Simulation summary

| Crystal | System | Theory | Remark | Result |
|---|---|---|---|---|
| rearranged form of amorphous HfO2 with F, then modified (added HF: 6.7 per nm²) | recoil ejection of HfF5 from the surface, kick along the outward normal to the group HfF5 as a whole with ligands that it shared with its neighbours, which has 2 Hf-F and 3 F-Hf bonds to the surface and whose Hf lies 1.62 Å below the highest atom, 1.19 nm² cell at 0 K | PBEsol on r2SCAN geometries | not checked against measurements; a learned potential made the glass | frozen-geometry removal energy E$_{rem}$ of neutral HfF$_{5}$ 11.95 eV |
| (110)-oriented Si slab terminated with one H per top atom and then given 4.8 F-for-H substitutions per nm² | recoil ejection of SiF from the surface, kick along the outward normal to the group SiF as a whole, which has 3 Si-Si bonds to the surface and whose Si lies 1.29 Å below the highest atom, 1.25 nm² cell at 0 K | RPBE on r2SCAN geometries | the same calculation in r2SCAN missed its lab check on differences between elements' cohesive energies | frozen-geometry removal energy E$_{rem}$ of neutral SiF 5.76 eV |